Computed values

Calculations on LiPaBr6 (C2) with HSE06 yield a calculated smallest valence-to-conduction band separation at the same k-point of 3.30 eV, a calculated band-gap energy (incl. SOC) of 3.09 eV and a calculated smallest same-k valence-to-conduction gap with SOC of 3.10 eV.
With HSE06, we obtain for Ca2NbO3N (Cmc2_1) a calculated smallest valence-to-conduction band separation at the same k-point of 4.46 eV and a calculated band-gap energy (incl. SOC) of 4.32 eV.
With r2SCAN+rVV10, we obtain for K2Tl12O7 (P-3) a calculated smallest valence-to-conduction band separation at the same k-point of 1.25 eV and a calculated band-gap energy (incl. SOC) of 1.01 eV.
Calculations on GeSi (P-3m1) with HSE06 yield a calculated smallest valence-to-conduction band separation at the same k-point of 0.76 eV and a calculated band-gap energy (incl. SOC) of 0.66 eV. Experimentally, Si0.5Ge0.5 (alloy, amorphous) has an optical gap of 1.43 eV (film, hydrogenated a-Si,Ge:H, about 50 at.% Ge, magnetron sputtered, Tauc plot).
Calculations on CsVSbI6 (P312) with HSE06 yield a calculated smallest valence-to-conduction band separation at the same k-point of 2.95 eV and a calculated band-gap energy (incl. SOC) of 2.60 eV.
Calculations on AuAlS2 (Cmme) with HSE06 yield a calculated smallest valence-to-conduction band separation at the same k-point of 3.10 eV, a calculated band-gap energy (incl. SOC) of 2.93 eV and a calculated smallest same-k valence-to-conduction gap with SOC of 3.00 eV.
Calculations on Cd2SbP2I (C2/c) with r2SCAN+rVV10 yield a calculated smallest valence-to-conduction band separation at the same k-point of 1.89 eV and a calculated band-gap energy (incl. SOC) of 1.60 eV.
With HSE06, we obtain for C15H8ClFO2 (P-1) a calculated smallest valence-to-conduction band separation at the same k-point of 3.77 eV and a calculated band-gap energy (incl. SOC) of 3.66 eV.